Y2CrPt3Si4 [No. 115] by DFT-r2SCAN -> electrons per atom (filled shells, Si 3p) 3.0, band centre from the Fermi level (filled shells, Si 3p) -4.06 eV